Computed values

| Formula | Symmetry | Functional | Formation energy per atom [eV/atom] |
|---|---|---|---|
| LiPt2Al | Fm-3m | PBE | -0.94 |
| SrCuSi₂O₆ | #2 | r2SCAN+rVV10 | -2.68 |
| Lu₄Hf₃N₄S₆ | #6 | PBEsol | -1.89 |
| Rb₂KAu₂Cl | #164 | r2SCAN | -0.92 |